Calculated properties

Within r²SCAN+D3(BJ), C₂H₁₂Ga₂N₂ (P2₁/c, monoclinic) is found to have a shortest distance from Ga to its first shell of neighbours of 1.564 Å and a longest distance from Ga to its first shell of neighbours of 1.578 Å.

Ag2 Br4 K1 Rb5 (C2/m, monoclinic) was studied in HSE06, where its volume equals 44.2 Å³ per atom.